Calculated properties

r²SCAN predicts that monoclinic Sc8Sn2Se3S3 in C2/m, monoclinic has an average nearest-neighbor distance around Se (CN = 6) of 2.731 angstrom and an average nearest-neighbor distance around S (CN = 6) of 2.714 angstrom. HSE predicts that neutral interstitial Cu (Cu_{i}) in tetragonal In2Ga3N5 in I-4m2, tetragonal (relative to the pure elements, supercell of 50 atoms) (remark: doubtful: it includes the strain energy of another functional's geometry) has a defect formation enthalpy ΔHf of 3.82 eV. MS-B86bl predicts that Au substituting for Ge in Mg2GeO4 in Fd-3m (1 in 8) has a total magnetization of the cell of 3 μ_B and a maximum atom-resolved spin moment of 1.046 μ_B. r²SCAN gives the (10-10) surface of HfMn2 in P63/mmc (4.2 Å film) (remark: doubtful: the cell isn't fully relaxed) an E_surf of 2.09 J m-2. r²SCAN gives a (110)-oriented tetragonal MoIr surface in P4/mmm, tetragonal (7.7 Å slab) a N(E) within ~0.2 eV of EF of 0.961 states/eV per atom. GGA-PBEsol predicts that AuCu2Zn in Pmmm has a bulk modulus B0 of 154 GPa. rVV10 predicts that orthorhombic GaAlS3 in Cmc21, orthorhombic has an atomic volume of 20.2 Å3/atom. PET-OMAD-S (machine-learned potential) gives monoclinic Al4NAsBiSb in Pm, monoclinic a Hill shear modulus of 24.70 GPa, a modulus of elasticity (Hill average) of 64.44 GPa, a maximum zone-centre phonon frequency ω_max of the modelled cell of 725.4 1/cm, a polycrystalline Poisson's ratio ν (Hill average) of 0.304, a polycrystalline longitudinal sound velocity of 4.362 km/s and a polycrystalline transverse sound velocity of 2.313 km/s.